First-principles data

When an O atom (neighbours Ga at 1.88 Å (which has 4 O), Zn at 1.89 Å (3 O), Zn at 2.07 Å (5 O); 2.48 Å from the defect) with the most spin in its sphere at interstitial H (charge 0; as H on metal; nearest metals Zn at 1.7 Å, Zn at 1.8 Å, Ga at 3.1 Å, Zn at 3.4 Å and Ga at 3.6 Å) in low-density a-InGaZnO₄ (ρ = 5.53 g/cm³) is calculated with LAK on r2SCAN geometries (remark: a learned potential made the glass; the structure isn't a minimum in HSE06; this form is never the stable one in HSE06), the net s spin on the atom (in its PAW sphere) is 0.006 electrons and the net p spin on the atom (in its PAW sphere) is 0.250 electrons.